rhombohedral ordered Ba₀.₈Ca₀.₂Te [R-3m, rhombohedral] (+1.5% isotropic strain within the (0001) plane) was studied in DFT-PBEsol, where its energy relative to the unstrained cell equals 2.516 meV/atom and its mean in-plane stress, positive in tension equals 0.692 GPa. cubic K4 Nb1 O12 Ta3 [Im-3m, cubic] (+2% isotropic strain within the (111) plane) was studied in r²SCAN-L, where its energy relative to the unstrained cell equals 10.60 meV/atom and its mean in-plane stress, positive in tension equals 6.910 GPa. Within DFT-PBEsol, orthorhombic Ge2 Nb1 Ta1 Zr2 [Immm, orthorhombic] (+2.4% isotropic strain within the (001) plane) is found to have an energy relative to the unstrained cell of 20.47 meV/atom and a mean in-plane stress, positive in tension of 7.202 GPa. Ba5Ga5Sn [P-6m2] (+3.6% biaxial strain in the (0001) plane) was studied in hybrid DFT (HSE06) (remark: doubtful), where its energy relative to the unstrained cell equals 9.861 meV/atom.